DFT results

We ran DFT-r2SCAN on BaAs2O6 (#15) and found that its theoretical band gap is 3.85 eV.
We ran r2SCAN+U on CaTa4VO12 (#1) and found that its magnetic moment is 0.00 μB per atom.
When Mg2GaPN4 (#31) is calculated with Boltzmann equation in r2SCAN, the share of the lattice thermal conductivity that is tunnelling between modes at 300 K by the Boltzmann equation in r2SCAN is 0.49 %, the ratio of the lattice thermal conductivity in r2SCAN at 300 K in the best direction to that in the worst is 1.53, the lattice thermal conductivity in r2SCAN at 300 K in the worst direction is 33.05 W/(m K), the mean width of the phonons, as a share of their frequency, in r2SCAN at 300 K is 0.6 % and the mean lattice thermal conductivity at 300 K by the Boltzmann equation in r2SCAN is 43.46 W/(m K).
When Bi14WO24 (#1) is calculated with a calculation of effective masses (r2SCAN on HSE06's structure, without spin-orbit coupling), the density-of-states mass of the electrons is 1.47 mₑ, the density-of-states mass of the holes is 8.15 mₑ, the mean hole mass is 8.32 mₑ, the electrons' least distance to the next band, among the states near their edge is 0.21 eV, the electron mass in the lightest direction is 0.89 mₑ and the electron mass in the heaviest direction is 1.93 mₑ.
We ran DFT-r2SCAN on double perovskite Sr2YTaO6 and found that its static dielectric constant is 26.3. Measurements on Sr(Y0.5Ta0.5)O3 (alloy, perovskite) find a static permittivity of 28 (ceramic, microwave frequency).
When double perovskite Ba2NiWO6 is calculated with Boltzmann equation in the hybrid HSE06 (remark: without scattering by spins), the ratio of the best direction's lattice thermal conductivity to the worst's at 300 K by the Boltzmann equation in HSE06 is 1.00, the lattice thermal conductivity in HSE06 at 300 K in the worst direction is 5.59 W/(m K) and the mean lattice thermal conductivity at 300 K by the Boltzmann equation in HSE06 is 5.59 W/(m K).
We ran an independent-particle absorption spectrum (r2SCAN, shifted to HSE06's gap) on wurtzite MgSe (P63mc) and found that its theoretical height of the onset of absorption above the band gap is 0.07 eV, its birefringence at 589 nm is 0.021 and its refractive index at 589 nm is 2.16. As measured, MgSe (phase not stated) has a refractive index of 2.44 (at 589 nm).
When RaNb2O6 (#20) is calculated with DFT-r2SCAN, the volume is 14.2 Å³ per atom.
When the (0001) surface of Ti6Ga2N (#164) is calculated with DFT-r2SCAN, the work function is 4.20 eV.
We ran G0W0 with spin-orbit coupling on Sr3Ga3NbSi2O14 (P321) and found that its theoretical band gap is 6.22 eV.
We ran DFT-r2SCAN on the (311) surface of CuCr2Te4 (#227) and found that its surface energy is 0.62 J/m².
When InSbS3 (#62) is calculated with strained cells' levels (r2SCAN, without spin-orbit coupling), the holes' deformation potential is 1.9 eV.
We ran DFT-r2SCAN on ScHfSb (#129) and found that its magnetic moment is 0.00 μB per atom.
We ran DFT-HSE06 on Cd2MoO4(SeO3) (#4) and found that its theoretical least direct gap is 5.11 eV, its density is 4.68 g/cm³ and its energy above competing phases is -9 meV/atom.
When the (102) surface of In10SnS14 (#6) is calculated with DFT-r2SCAN (remark: perhaps lowered by a distortion), the surface energy is 0.40 J/m².
We ran derived from displacements and Berry phases for the dielectric response (r2SCAN+U) on Ti2VO5 (#15) and found that its mean frequency of the polar vibrations is 238 cm⁻¹.